Calculated properties

crystal	space group	system	method	remark	ionization potential (IP) [eV]
V3PO7	-	(11-20) slab, ≈8-Å-thick layer with the outermost V substituted by Mn, indices in the ordered crystal's lattice basis	DFT (r2SCAN)	-	4.45
K2CaSn2S4	C2/m, monoclinic	(010) face, slab thickness = 8.1 Å	N12-SX	-	4.68
Hf3PtS8	-	neutral S vacancy (V_S) (site 4 of 4) in a sheet, 36-site supercell	HISS	doubtful	7.14
K2CdGeO4	I-4, tetragonal	(100) face, slab thickness = 8.8 Å	DFT (r2SCAN)	-	5.83
Ca4PbTe5	I4/mmm, tetragonal	(110) face, slab thickness = 9.5 Å	DFT-PBEsol	-	4.46
AcHO2	P21/m	(100) surface, 4.3 Å film	TASK	-	4.44
CdZn2O3	I-4m2, tetragonal	(100) face, slab thickness = 5.0 Å	r2SCAN+D4	-	5.62
RhSbO4	P21/c	(010) surface, 4.6 Å film	hybrid DFT (HSE06)	-	8.54